Calculated properties

When CaAu2S2 in I41/amd is calculated with r2SCAN, the conduction-band density-of-states effective mass is 1.1 m_e, the CB effective density of states at room temperature is 3e+19 cm⁻³, the energy distance from the lowest conduction band to the next is 0.00 eV, the effective mass (holes) is 0.63 m_e, the mh* (DOS) is 1.2 m_e and the NV (300 K) is 3.3e+19 cm⁻³.
When La2LiNbO6 in P2_1/c is calculated with r2SCAN, the conduction-band density-of-states effective mass is 2.8 m_e, the CB effective density of states at room temperature is 1.2e+20 cm⁻³, the energy distance from the lowest conduction band to the next is 0.14 eV, the effective mass (holes) is 4.3 m_e, the mh* (DOS) is 12 m_e and the NV (300 K) is 9.9e+20 cm⁻³.
When SrCa2US6 in R3 is calculated with r2SCAN+rVV10, the conduction-band density-of-states effective mass is 41 m_e, the CB effective density of states at room temperature is 6.5e+21 cm⁻³, the energy distance from the lowest conduction band to the next is 0.32 eV, the effective mass (holes) is 4.8 m_e, the mh* (DOS) is 11 m_e and the NV (300 K) is 8.7e+20 cm⁻³.
When C4H18CaCl2O8 in C2/c is calculated with r2SCAN+rVV10, the conduction-band density-of-states effective mass is 0.75 m_e, the CB effective density of states at room temperature is 1.6e+19 cm⁻³, the energy distance from the lowest conduction band to the next is 0.94 eV, the effective mass (holes) is 18 m_e, the mh* (DOS) is 14 m_e and the NV (300 K) is 1.3e+21 cm⁻³.
When Ag2BaO7Ta2 in I4/mmm is calculated with r2SCAN, the conduction-band density-of-states effective mass is 0.61 m_e, the CB effective density of states at room temperature is 1.2e+19 cm⁻³, the energy distance from the lowest conduction band to the next is 0.83 eV, the effective mass (holes) is 2.2 m_e, the mh* (DOS) is 5.0 m_e and the NV (300 K) is 2.8e+20 cm⁻³.
When Ho2O2S in P-3m1 is calculated with r2SCAN, the conduction-band density-of-states effective mass is 1.0 m_e, the CB effective density of states at room temperature is 2.7e+19 cm⁻³, the energy distance from the lowest conduction band to the next is 2.27 eV, the effective mass (holes) is 1.1 m_e, the mh* (DOS) is 2.8 m_e and the NV (300 K) is 1.2e+20 cm⁻³.
We ran r2SCAN on Sr2HfO4 in Pbam and found that its conduction-band density-of-states effective mass is 0.62 m_e, its CB effective density of states at room temperature is 1.2e+19 cm⁻³, its energy distance from the lowest conduction band to the next is 0.47 eV, its effective mass (holes) is 2.5 m_e, its mh* (DOS) is 2.9 m_e and its NV (300 K) is 1.3e+20 cm⁻³.
We ran r2SCAN+U on Ba2MnO22Sr6Ti7 in Cmm2 and found that its conduction-band density-of-states effective mass is 2.7 m_e, its CB effective density of states at room temperature is 1.1e+20 cm⁻³, its energy offset of the next same-spin conduction band is 0.00 eV, its effective mass (holes) is 34 m_e, its mh* (DOS) is 13 m_e and its NV (300 K) is 1.1e+21 cm⁻³.
When CaIrO6Pu in P-31c is calculated with r2SCAN, the conduction-band density-of-states effective mass is 8.3 m_e, the CB effective density of states at room temperature is 6e+20 cm⁻³, the energy offset of the next same-spin conduction band is 0.02 eV, the effective mass (holes) is 1.3 m_e, the mh* (DOS) is 3.2 m_e and the NV (300 K) is 1.5e+20 cm⁻³.
We ran r2SCAN+U on CoGaO6W in P4_2nm and found that its conduction-band density-of-states effective mass is 1.3 m_e, its CB effective density of states at room temperature is 3.6e+19 cm⁻³, its energy distance from the lowest conduction band to the next is 0.23 eV, its effective mass (holes) is 3.4 m_e, its mh* (DOS) is 4.1 m_e and its NV (300 K) is 2.1e+20 cm⁻³.
We ran r2SCAN on Br4CuLi2 in C2/m and found that its conduction-band density-of-states effective mass is 7.9 m_e, its CB effective density of states at room temperature is 5.5e+20 cm⁻³, its energy offset of the next same-spin conduction band is 3.87 eV, its effective mass (holes) is 2.8 m_e, its mh* (DOS) is 2.9 m_e and its NV (300 K) is 1.2e+20 cm⁻³.
When AgPuBr5 in C2/c is calculated with r2SCAN+rVV10, the conduction-band density-of-states effective mass is 4.6 m_e, the CB effective density of states at room temperature is 2.5e+20 cm⁻³, the energy offset of the next same-spin conduction band is 0.00 eV, the energy of the opposite-spin conduction band minimum above the CBM is 1.42 eV, the effective mass (holes) is 10 m_e and the mh* (DOS) is 7.7 m_e.